a two-atom system of uncharged Cs and Pt in free space (lowest-lying state found, measured from the free-atom dissociation limit) was studied in scalar-relativistic MP2 (remark: not checked against measurements; lacks spin-orbit coupling, which matters here), where its energy relative to the separated atoms at R = 1.2 Å equals 138.2 eV, its energy relative to the separated atoms at R = 1.3 Å equals 87.25 eV, its energy relative to the separated atoms at R = 1.4 Å equals 54.77 eV, its energy relative to the separated atoms at R = 1.5 Å equals 33.82 eV, its energy relative to the separated atoms at R = 1.6 Å equals 20.19 eV and its energy relative to the separated atoms at R = 1.8 Å equals 5.617 eV. Within scalar-relativistic Hartree-Fock, an isolated pair of neutral Kr and Hf atoms (lowest electronic state found, relative to the separate atoms) (remark: not checked against measurements; lacks spin-orbit coupling, which matters here) is found to have an energy relative to the separated atoms at R = 1.1 Å of 147.8 eV, an energy relative to the separated atoms at R = 1.2 Å of 100.5 eV, an energy relative to the separated atoms at R = 1.3 Å of 69.02 eV, an energy relative to the separated atoms at R = 1.4 Å of 48.10 eV, an energy relative to the separated atoms at R = 1.5 Å of 33.94 eV and an energy relative to the separated atoms at R = 1.6 Å of 24.10 eV. Within scalar-relativistic ωB97M-V, a two-atom system of uncharged N and S in free space (lowest-lying state found, measured from the free-atom dissociation limit) (remark: not checked against measurements) is found to have an energy relative to the separated atoms at R = 0.8 Å of 66.89 eV, an energy relative to the separated atoms at R = 0.9 Å of 34.71 eV, an energy relative to the separated atoms at R = 1 Å of 15.81 eV, an energy relative to the separated atoms at R = 1.1 Å of 5.099 eV, an energy relative to the separated atoms at R = 1.2 Å of -0.702 eV and an energy relative to the separated atoms at R = 1.3 Å of -3.597 eV. an isolated pair of neutral H and Na atoms (lowest electronic state found, relative to the separate atoms) was studied in scalar-relativistic LDA (remark: not checked against measurements), where its energy relative to the separated atoms at R = 0.05 Å equals 2338.9 eV, its energy relative to the separated atoms at R = 0.07 Å equals 1510.4 eV, its energy relative to the separated atoms at R = 0.1 Å equals 919.3 eV, its energy relative to the separated atoms at R = 0.125 Å equals 656.3 eV, its energy relative to the separated atoms at R = 0.15 Å equals 487.4 eV and its energy relative to the separated atoms at R = 0.2 Å equals 288.7 eV.